DFT results

We ran r2SCAN+rVV10 on the etch step (*Si)SiH3 + *Ge-H → *Si + *Ge + SiH4(g) (SiH4 leaving, with a neighbour's H; once the site has reacted with 2 H2) on H-terminated Si₀.₅Ge₀.₅(100)-(2×1) with one H per dimer atom (at the Si that starts bonded to H at 1.48, H at 1.48, H at 1.49 and Si at 2.35 Å, whose 2.35 Å bond breaks, 1.22 nm² cell) (remark: one random arrangement of the alloy; so low a frequency is only rough) and found that its lower bound on the imaginary frequency of the transition state is 193 1/cm.
When the etch step (*O)SiF3 + PF3(g) → *OPF2 + SiF4(g) (PF3 breaking the last Si-O back bond; once the site has reacted with 2 HF) on a-SiO₂ (4.1 OH/nm²) (at the Si that starts bonded to F at 1.56, F at 1.57, F at 1.57 and O at 1.60 Å, whose 1.60 Å bond breaks, 1.45 nm² cell) is calculated with r2SCAN+rVV10 (remark: one patch of a glass that a learned potential made; one site of one small amorphous model; the surface is metastable, as it has a lower form; so low a frequency is only rough), the lower bound on the imaginary frequency of the transition state is 173 1/cm.
We ran r2SCAN+rVV10 on the etch step (*Si)(*SiH)2SiH + CF2(g) → (*Si)(*SiH)SiH-CF2-*SiH (CF2 inserting into the Si-Si chain bond) on slab of Si(110) whose top-layer atoms are each capped with one H (1.25 nm² cell) (remark: so low a frequency is only rough) and found that its lower bound on the imaginary frequency of the transition state is 174 1/cm.
We ran r2SCAN+rVV10 on the etch step (*C)3Si(OH) + HBr(g) → (*C)3SiBr + H2O(g) (HBr replacing OH) on (0001) face of 4H-SiC with every outermost silicon atom terminated by a single OH (0.98 nm² cell) (remark: on the hexagonally stacked one of this polytype's two terraces; the saddle covers only a later part of the step; the saddle may be that of another motion; so low a frequency is only rough) and found that its lower bound on the imaginary frequency of the transition state is 94 1/cm.
When the reaction C6H13S* + H2 → HexSH + H* at a full inhibitor layer of hexanethiol (bound by HexSH + OH* → C6H13S* + H2O; 4.5 per nm²) on a-Al₂O₃ (7.2 OH/nm²) (1.11 nm² cell) is calculated with r2SCAN+rVV10 (remark: one patch of a glass that a learned potential made; the slab has a lower form), the lower bound on the imaginary frequency of the transition state is 646 1/cm and the ΔE_ZPE of the transition state with respect to the isolated reactants is 0.06 eV.
When the etch step *NH + HBr(g) → Br (on 1 Si) + *NH-H (HBr splitting its H-Br bond; once the site has reacted with 1 HBr) on bare β-Si3N4(10-10) (1.32 nm² cell) is calculated with r2SCAN+rVV10 (remark: so low a frequency is only rough), the lower bound on the imaginary frequency of the transition state is 42 1/cm.